DFT results

Task: estimate the harmonic transition-state theory on r2SCAN+rVV10//rev-vdW-DF2 result for CHCN* dissociation into CH* and CN* on the Co/Si-terminated CoSi₂(110) surface (remark: the same calculation in rev-vdW-DF2 missed its lab check on barriers; the barrier may be too low, as DFT didn't follow the whole path).
Answer: 200 °C forward rate constant, log10(k/s⁻¹) -1.1, 300 °C forward rate constant, log10(k/s⁻¹) 1.3, 400 °C forward rate constant, log10(k/s⁻¹) 3.1 and log₁₀(k_−1/s⁻¹), reverse step, per site with θ = 1 for each reacting adsorbate, T = 300 °C 2.3

Task: estimate the r2SCAN result for Ga on Ti's site in TiC (Fm-3m) (rich limits set by the pure elements or spontaneous vacancies, ignoring other compounds) (remark: not checked against measurements).
Answer: dissolution energy of Ga from bulk Ga (Ti-rich) 4.38 eV and dissolution energy of Ga from bulk Ga (C-rich) 3.58 eV

Task: estimate the r2SCAN-D4/SMD//B3LYP-D4 result for the aqueous cleavage of the B-O bond of BF2-OSi(OH)3 (a cluster model of borosilicate glass) by OH⁻ with N(CH3)4⁺ (3 further explicit waters, etchant at 1 mol/L, its parts already together, an alternative to the lowest path found, associative path) (remark: this method missed its lab check; rough, as a constrained structure stands in for a saddle).
Answer: effective activation Gibbs energy at 25 °C (maximum rise above the lowest preceding minimum, reactants included) 97.0 kJ/mol

Task: estimate the DD-PBE0 on HSE06 geometries result for the boron–selenium complex (B(Si)–Se(Si)) in c-silicon (charge 0, spin 1/2, about Cs symmetry, nucleus: Si with 4 Si at 2.36 Å, 5.85 Å from the atom with the most spin, mean of 4 alike) (remark: probably depends on the cell's size; the isotropic part lacks core polarization).
Answer: ²⁹Si isotropic hf coupling (Axx + Ayy + Azz)/3 -14.6 MHz and b(²⁹Si) (A∥ = a + 2b) -0.39 MHz